Formula & Symmetry & Method & Result \\
\hline
Cl1 Cr2 Cu1 Se1 Te2 & Ima2 & r2SCAN meta-GGA & formation energy -0.6 eV/atom \\
YbCrSb & P4/nmm & HSE06 hybrid DFT & band gap by HSE06 0.00 eV \\
Ca2 Ni1 O6 Sb1 & P-1 & r2SCAN+U & density 5.20 g/cm³; energy above competing phases 43 meV/atom \\
BeHPO₄·H₂O & Cc & HSE06 hybrid DFT & calculated band gap 7.7 eV \\